Formula, System, Theory, Remark, Result
an O vacancy with added N near the interface of amorphous Al2O3 on amorphous InGa3Zn2O8, 4.9 Å into the amorphous InGa3Zn2O8 from interface 1, HISS, one site in one model; the defect moves or rebonds away from this site; a nearby site is lower; a lower state of another sort isn't counted; includes a wider rearrangement of the stack; its depth differs with its charge; the same calculation in HSE06 missed its lab check, "ε(+5/+3) − E_VBM, a-InGa3Zn2O8 1.47 eV"
amorphous SiO2 with 4.1 OH per nm², "band of the C-C stretch of CH2 bonded to C and Si (mixed with the C-C stretch of CH3 bonded to C; rock of CH3 bonded to C; one mode per cell) at the reacting site after the step O-H* + O-Si(nPr)Cl2* → (O)2Si(nPr)Cl* + HCl (earlier: Si(nPr)Cl3 binds at O-H and loses Cl as HCl), 1.5 nm² cell", rev-vdW-DF2, "one small patch, and a learned potential made the glass; the product may have lower forms", avg. bond length (stretching bonds) 1.539 Å
"amorphous mixed oxide of indium, gallium and zinc in the atomic proportions 3:1:1", "O atom (neighbours Ga at 1.87 Å (which has 5 O), Zn at 1.91 Å (4 O), In at 2.07 Å (6 O); 2.4 Å from the defect) at an O vacancy holding one H (charge +1; as H on metal; the missing O was bonded to 1 In and 2 Ga; nearest metals Ga at 1.9 Å, Ga at 2.2 Å, In at 2.8 Å, In at 3.4 Å and In at 3.5 Å)", HSE06 ΔSCF on r²SCAN geometries, "not checked against measurements; a learned potential made the glass; without the cell's charged background, about 0.2 eV higher per unit of positive charge", O 1s core-level shift (CLS) from the mean O binding energy in the pristine film -0.35 eV
the reaction SiCl4* → SiCl3* + Cl* on Ni/Si-terminated NiSi(111) precovered with 1.9 dmap per nm², "1.54 nm² cell, dmap: 1-dimethylamino-2-propoxide", harmonic transition-state theory on RPBE//rev-vdW-DF2, "the layer has a lower arrangement that the search missed; DFT didn't follow the whole path; may be too fast, as any rise to the separated fragments isn't counted; the reactant is unbound in this method, so this means little", log10 k_fwd (s⁻¹) at 200 °C -2.7; log10 k_fwd (s⁻¹) at 300 °C -0.1; log10 k_fwd (s⁻¹) at 400 °C 1.8